* Ni$_2$PtPdSiGe in #11: r²SCAN computed bandgap 0.00 eV
* Zn$_7$S$_4$Se$_3$ in #8, neutral native S interstitial (S$_\text{i}$), 28-site supercell, all Δμ = 0 relative to the elemental phases: r²SCAN defect formation enthalpy ΔH$_f$ 2.11 eV
* AuNi$_8$La$_3$ in #8, neutral vacant La site (Va$_\text{La}$) (next to 3 Au, 1 La and 12 Ni), 36 atoms/cell: optB88-vdW (remark: doubtful: a label or description may not fit the structure that was computed) density of states N(E) averaged over approximately E$_F$ ± 0.4 eV 0.903 states/eV per atom
* kagome-staircase nickel orthovanadate, Hf substituting for vanadium (Hf$_\text{V}$), 1 out of 4: DFT-LDA total spin magnetic moment of the cell 11 μB, largest atomic spin magnetic moment 1.439 μB